Computed values

compound & space group & functional & result \\
\hline
Sn2Cd2AsP3 & #5 & r2SCAN+rVV10 & occupied As 4s band center relative to the valence band maximum -10.65 eV; 4p-projected electron count per As site in the occupied bands 4.0; occupied As 4p band center relative to the valence band maximum -2.44 eV; 3p-projected electron count per P site in the occupied bands 4.1; occupied P 3p band center relative to the valence band maximum -2.70 eV \\
Fe2SbBr8 & #12 & r2SCAN+U+rVV10 & occupied Br 4p band center relative to the valence band maximum -2.28 eV \\
SnPtSe4 & #12 & r2SCAN+rVV10 & occupied Se 4p band center relative to the valence band maximum -3.06 eV \\
PaSr2Cs3Se6 & #12 & r2SCAN+rVV10 & occupied Se 4p band center relative to the valence band maximum -1.00 eV \\
HgGa2Cl8 & C2/m & r2SCAN+rVV10 & occupied Cl 3p band center relative to the valence band maximum -1.47 eV \\
Np2VCl8 & C2/m & r2SCAN+U+rVV10 & occupied Cl 3p band center relative to the valence band maximum -3.92 eV \\
KLi2CeSb2 & P-3m1 & r2SCAN+rVV10 & occupied Sb 5s band center relative to the valence band maximum -8.52 eV; 5p-projected electron count per Sb site in the occupied bands 4.3; occupied Sb 5p band center relative to the valence band maximum -1.64 eV \\
AcSeCl & #62 & r2SCAN+rVV10 & occupied Cl 3p band center relative to the valence band maximum -4.01 eV \\